Simulation summary

Calculations on the band of the Si-F stretch of F bonded to Si (4 modes per cell) on amorphous SiO2 with a surface F coverage of 4.1 nm⁻² (1.5 nm² cell) with r²SCAN+rVV10 (remark: such values missed their lab check in r2SCAN+rVV10; one small patch, and a learned potential made the glass) yield a harmonic wavenumber of the band's lowest mode of 952 cm-1, a harmonic wavenumber of the band's highest mode of 986 cm-1, a harmonic wavenumber (as seen by a field normal to the surface) of 973 cm-1 and a harmonic wavenumber (as seen by a field parallel to the surface) of 957 cm-1.